Calculated properties

With LDA, we obtain for monoclinic RhSbS3 (No. 11) an atomic volume of 19.5 Å^3/atom.

With r²SCAN+rVV10, we obtain for tetragonal La3Zn2 (No. 139) an atomic volume of 27.9 Å^3/atom.

With HSE06+D3, we obtain for rhombohedral SrMgBiI (No. 166) an atomic volume of 37.3 Å^3/atom.

Calculations on tetragonal Lu2VBiO8 (No. 82) with r²SCAN yield an atomic volume of 12.1 Å^3/atom.